Simulation summary

Si₂CSn in #42, -1% [001] uniaxial strain by DFT-r2SCAN → maximum first-shell bond length around carbon 1.916 Å, average strain perpendicular to the loading direction 0.238 %